Computed values

amorphous HfO2 on an amorphous SiO2 substrate, Hf atom (bonded to 6 O at 1.94 to 2.27 Å; 3.5 Å from the defect's centre; 1.2 Å into the amorphous HfO2 from the interface) at interstitial H (charge +1; 4.6 Å into the amorphous HfO2 from the interface) in a stack; HSE06 ΔSCF (remark: atoms' shifts narrowly missed their lab check; one small model of the interface; the frozen core made Hf's shifts 21% too large in test molecules); ΔEB(Hf 4f) referenced to the average line position inside the a-HfO2 layer without the defect 0.57 eV
monoclinic hafnium oxide (P2_1/c), defect pair of interstitial H and interstitial H, charge 0, atom: Hf with 2 H at 2.03 to 2.09 Å and 7 O at 2.07 to 2.25 Å, 2.0 Å from the defect; r2SCAN ΔSCF (remark: such values missed their lab check, which had only other elements; the frozen core may make Hf's shifts 10 to 20% too large); ΔBE(Hf 4f) vs. defect-free bulk 0.00 eV; initial-state component of the hafnium 4f XPS chemical shift, referenced to the defect-free host 0.05 eV; final-state term of the Hf 4f CLS (referenced to the defect-free bulk) -0.05 eV
MIM structure with a monoclinic HfO2(010) dielectric, TiN(001) electrodes and 3.7 × 10¹⁴ cm⁻² of excess O, Hf atom (bonded to 6 O at 1.98 to 2.40 Å; 3.4 Å into the monoclinic HfO2(010) from the electrode's outer plane) in a stack; PBEsol ΔSCF on r2SCAN geometries (remark: atoms' shifts narrowly missed their lab check; one small model of the interface; the shift's zero is unsure by a few tenths of an eV; the frozen core made Hf's shifts 21% too large in test molecules); ΔBE(Hf 4f) vs. the mean in monoclinic HfO2(010) at 3–5.5 Å from the metal -0.31 eV; Hf 4f core-level shift in the initial-state approximation, relative to the average for atoms 3 to 5.5 Å from the metal in monoclinic HfO2(010) -0.31 eV; final-state relaxation contribution to the Hf 4f XPS chemical shift from the average peak position 3 to 5.5 Å away from the metal in monoclinic HfO2(010) 0.00 eV
HfZrO4 (HZO) (Pc), vacancy on the O sublattice, polar orthorhombic phase, Hf and Zr in alternate (001) planes, charge -2, on the O site with 2 Hf at 2.13 to 2.25 Å and 2 Zr at 2.13 to 2.26 Å, atom: Hf with 6 O at 2.06 to 2.25 Å, 2.1 Å from the defect; HSE06 ΔSCF on r2SCAN geometries (remark: such values missed their lab check, which had only other elements; the frozen core may make Hf's shifts 10 to 20% too large); ΔBE(Hf 4f) vs. defect-free bulk -1.86 eV
orthorhombic Hf0.5Zr0.5O2(100) on amorphous SiO2, Hf atom (bonded to 6 O at 1.97 to 2.30 Å; 2.1 Å from the defect's centre; 4.0 Å into the orthorhombic Hf0.5Zr0.5O2 from the interface) at an O vacancy (charge 0; 5.7 Å into the orthorhombic Hf0.5Zr0.5O2 from the interface) in a stack; HSE06 ΔSCF (remark: atoms' shifts narrowly missed their lab check; one small model of the interface; the alloy is an ordered stand-in; the frozen core made Hf's shifts 21% too large in test molecules); XPS binding-energy shift of Hf 4f from the same atom's defect-free value -0.60 eV
amorphous HfO2 on an amorphous Al2O3 substrate, Hf atom (bonded to 5 O at 1.91 to 2.13 Å; 2.5 Å from the defect's centre; 0.5 Å into the amorphous HfO2 from the interface) at an O vacancy (charge +2; 1.9 Å into the amorphous Al2O3 from the interface) in a stack; r2SCAN ΔSCF on HSE06 geometries (remark: atoms' shifts narrowly missed their lab check; one small model of the interface; includes a wider rearrangement of the stack; the frozen core made Hf's shifts 21% too large in test molecules); XPS binding-energy shift of Hf 4f from the same atom's defect-free value 0.38 eV